First-principles data

At the r²SCAN level, triclinic Na3MnTi2Se6 (P-1) shows a net magnetic moment μ of 0.50 μ_B/atom.

According to r2SCAN+rVV10, triclinic C14H11LiO4 (P-1) has a bulk modulus B_0 of 13 GPa.